Computed values

When orthorhombic Ir1 Nb2 Ru5 (space group No. 47) is calculated with PET-OMat-S (machine-learned potential), the lowest zone-center optical phonon frequency (negative if imaginary) is 109.4 cm-1. When Sb4N6O (space group Pnnm) is calculated with MACE-MPA-0 (machine-learned potential), the lowest zone-center optical phonon frequency (negative if imaginary) is 41.94 cm-1. When Li2ScRuO6 (space group Fm-3m) is calculated with DFT-PBEsol, the lowest zone-center optical phonon frequency (negative if imaginary) is -184.8 cm-1. When tetragonal Ba1 Mo1 O4 (space group No. 141) is calculated with PET-MAD-S 1.6 (machine-learned potential), the lowest zone-center optical phonon frequency (negative if imaginary) is 39.22 cm-1. We ran DFT-HSE06 on AuCu2Ag (space group I-4m2) and found that its lowest zone-center optical phonon frequency (negative if imaginary) is 106.0 cm-1. When rhombohedral F6 Ga1 Ti1 (space group No. 148) is calculated with DFT-r2SCAN, the lowest zone-center optical phonon frequency (negative if imaginary) is -724.5 cm-1. We ran DFT (LDA) on tetragonal Cu1 Hf1 Zr2 (space group No. 123) and found that its lowest zone-center optical phonon frequency (negative if imaginary) is 95.90 cm-1. When orthorhombic Al5 Co1 Pt1 Ta1 (space group No. 25) is calculated with SOGGA11, the lowest zone-center optical phonon frequency (negative if imaginary) is 73.50 cm-1. We ran SevenNet-0 (machine-learned potential) on hexagonal Co1 Nb1 Si1 (space group No. 189) (remark: doubtful: it relaxed to a cell whose proportions differ from the given one's by over 8%) and found that its lowest zone-center optical phonon frequency (negative if imaginary) is 98.97 cm-1. When monoclinic Na1 Se2 Ti1 (space group No. 15) is calculated with PET-OMat-S (machine-learned potential), the lowest zone-center optical phonon frequency (negative if imaginary) is 53.19 cm-1. We ran DFT-PBEsol on VCo7 (space group P-6m2) (remark: doubtful) and found that its lowest zone-center optical phonon frequency (negative if imaginary) is 144.7 cm-1. We ran DFT-PBEsol on Fe5BPb2 (space group I4/mcm) (remark: doubtful: it relaxed to a cell whose proportions differ from the given one's by over 8%) and found that its lowest zone-center optical phonon frequency (negative if imaginary) is -144.9 cm-1. We ran DFT-PBEsol on tetragonal Pd5 Te1 Y1 (space group No. 123) and found that its lowest zone-center optical phonon frequency (negative if imaginary) is 98.97 cm-1, its R(589 nm) is 58.76 %, its refractive index at 589 nm is 3.094, its extinction coefficient at 589 nm is 3.640, its refractive index at 193 nm is 1.457 and its extinction coefficient at 193 nm is 1.869. When TaPt2Al5 (space group I4/mmm) is calculated with MACE-MPA-0 (machine-learned potential), the lowest zone-center optical phonon frequency (negative if imaginary) is 56.32 cm-1. When tetragonal C1 O2 (space group No. 136) (at 2 GPa) is calculated with r²SCAN+D3(BJ), the lowest zone-center optical phonon frequency (negative if imaginary) is 129.1 cm-1. We ran PBEsol+D3 on tetragonal I1 Li1 O2 (space group No. 138) and found that its lowest zone-center optical phonon frequency (negative if imaginary) is 72.53 cm-1. We ran DFT-PBEsol on cubic Ga1 Ni1 S8 W4 (space group No. 216) and found that its lowest zone-center optical phonon frequency (negative if imaginary) is 107.4 cm-1. We ran DFT-PBEsol on cubic Al1 Hf7 N2 (space group No. 225) and found that its lowest zone-center optical phonon frequency (negative if imaginary) is 51.80 cm-1. We ran DFT-PBEsol on trigonal Cu1 Ge4 (space group No. 152) and found that its lowest zone-center optical phonon frequency (negative if imaginary) is 52.33 cm-1. We ran PET-OMat-S (machine-learned potential) on SnCd3Se4 (space group I4/mmm) and found that its lowest zone-center optical phonon frequency (negative if imaginary) is 34.79 cm-1. When rhombohedral Hg7 Se5 Te2 (space group No. 160) is calculated with Stillinger-Weber (force field), the lowest zone-center optical phonon frequency (negative if imaginary) is 17.51 cm-1. When trigonal Pt3 S4 Se4 Sn1 (space group No. 156) is calculated with GFN1-xTB (tight binding), the lowest zone-center optical phonon frequency (negative if imaginary) is -150.5 cm-1. We ran MACE-MPA-0 (machine-learned potential) on Hf4N5 (space group C2/m) and found that its lowest zone-center optical phonon frequency (negative if imaginary) is 73.62 cm-1. We ran DFT-PBEsol on trigonal As2 Li3 Sc1 (space group No. 164) and found that its lowest zone-center optical phonon frequency (negative if imaginary) is 133.6 cm-1. When Pt2Cu2Zn (space group R-3m) is calculated with PET-OMat-S (machine-learned potential), the lowest zone-center optical phonon frequency (negative if imaginary) is 44.67 cm-1. We ran DFT (LDA) on cubic Ni2 Si1 (space group No. 225) (on the lattice of Pd2Si) and found that its lowest zone-center optical phonon frequency (negative if imaginary) is 146.0 cm-1. We ran SevenNet-0 (machine-learned potential) on rhombohedral Co4 Sc3 V1 (space group No. 166) and found that its lowest zone-center optical phonon frequency (negative if imaginary) is 59.04 cm-1. We ran DFT-PBEsol on cubic Ga1 Pt1 S8 W4 (space group No. 216) and found that its lowest zone-center optical phonon frequency (negative if imaginary) is 96.78 cm-1. We ran MACE-MPA-0 (machine-learned potential) on tetragonal C2 Co1 U2 (space group No. 139) and found that its lowest zone-center optical phonon frequency (negative if imaginary) is 78.59 cm-1. We ran MACE-MPA-0 (machine-learned potential) on Ir2B3 (space group P63/mmc) (remark: doubtful: it relaxed to a cell whose proportions differ from the given one's by over 8%) and found that its lowest zone-center optical phonon frequency (negative if imaginary) is 62.67 cm-1. When monoclinic Cl4 H2 Si2 (space group No. 14) (at 3 GPa) is calculated with HSE06+D3, the lowest zone-center optical phonon frequency (negative if imaginary) is 49.20 cm-1. When Cu2C2N2TeSe (space group P3m1) is calculated with SevenNet-l3i5 (machine-learned potential), the lowest zone-center optical phonon frequency (negative if imaginary) is 13.71 cm-1.